When a Br atom occupying an I lattice site (Br(I)) (4-fold site) in Cs1 I3 Yb1 (Pnma, #62) (1 in 24) is calculated with DD-r2SCANH (remark: 4f levels left out), the calculated largest gap near E_F is 6.083 eV and the calculated ε(lowest unoccupied) − ε(highest occupied) is 6.083 eV.

When a neutral Sc-on-Al antisite defect (Sc(Al)) (site 2 of 2) in Al2 In2 N5 Sc1 (Cm, #8) (30-atom cell) is calculated with DFT (PBEsol), the calculated largest gap near E_F is 1.849 eV and the calculated ε(lowest unoccupied) − ε(highest occupied) is 1.849 eV.

We ran HISS on an In atom occupying a Ga lattice site (In(Ga)) in Al3 Ga1 N2 P2 (P3m1, #156) (1 in 4) and found that its calculated largest gap near E_F is 0.597 eV and its calculated ε(lowest unoccupied) − ε(highest occupied) is 0.597 eV.

We ran r2SCAN meta-GGA on a P atom occupying a Te lattice site (P(Te)) (site 2 of 3) in Cd2 Mg2 Se1 Te3 (C2, #5) (1 in 12) and found that its calculated largest gap near E_F is 1.640 eV and its calculated ε(lowest unoccupied) − ε(highest occupied) is 0.000 eV.

When wurtzite MgSe (P63mc) is calculated with WC, the calculated largest gap near E_F is 2.633 eV and the calculated ε(lowest unoccupied) − ε(highest occupied) is 2.633 eV. Measurements on MgSe (zinc blende, F-43m) find a band gap of 4.05 eV (300 K).

We ran AM05 on a N atom occupying a Se lattice site (N(Se)) (site 2 of 4) in S1 Se1 Zn2 (Pm, #6) (1 in 8) and found that its calculated largest gap near E_F is 1.752 eV and its calculated ε(lowest unoccupied) − ε(highest occupied) is 0.000 eV.

When a neutral Te-on-Pb antisite defect (Te(Pb)) (site 2 of 3) in Mg1 Pb3 Se2 Te2 (R3m, #160) (32-atom cell) is calculated with HISS, the calculated largest gap near E_F is 0.959 eV and the calculated ε(lowest unoccupied) − ε(highest occupied) is 0.959 eV.

When a Br atom occupying an O lattice site (Br(O)) (site 2 of 3) in Al1 O4 W1 (C2/m, #12) (1 in 24) is calculated with HISS (remark: doubtful), the calculated largest gap near E_F is 1.530 eV.

We ran HSE06 hybrid DFT on neutral interstitial S (Sᵢ) in Ac2 H4 S2 Sr1 (I4/mmm, #139) (45-atom cell) and found that its calculated largest gap near E_F is 2.457 eV and its calculated ε(lowest unoccupied) − ε(highest occupied) is 2.457 eV.

When neutral interstitial K (Kᵢ) in Al1 K1 S2 (C2, #5) (32-atom cell) is calculated with B1WC, the calculated largest gap near E_F is 3.502 eV and the largest local magnetic moment (spin contribution) is 0.010 μ_B.

We ran HISS on an Ag atom occupying a Mg lattice site (Ag(Mg)) (site 2 of 2) in Hg1 Mg3 S4 (Pmn2₁, #31) (1 in 12) and found that its calculated largest gap near E_F is 2.422 eV, its calculated ε(lowest unoccupied) − ε(highest occupied) is 0.863 eV, its cell spin magnetic moment is 1 μ_B and its largest local magnetic moment (spin contribution) is 0.263 μ_B.

When a Te atom occupying a Lu lattice site (Te(Lu)) in M'-LuTaO₄ (P2/c, #13) (1 in 4) is calculated with DFT (PBEsol), the calculated largest gap near E_F is 2.964 eV and the calculated ε(lowest unoccupied) − ε(highest occupied) is 0.000 eV.